Computed values

| Compound | Case | Method | Ground-state Bader charge of Ru [e] | Bader charge of Ru with the core hole (hole charge included) [e] |
|---|---|---|---|---|
| Ru(0001), with a quarter layer of O in hcp hollows (2×2) | surface Ru atom (bonded to 9 Ru, and to O of the adsorbate; 1.2 Å below the adsorbate-free surface's top heavy atom) beside intact adsorbed tBuOH, coverage 0.99 per nm² | r²SCAN on r²SCAN+rVV10 geometries | 0.15 | -0.14 |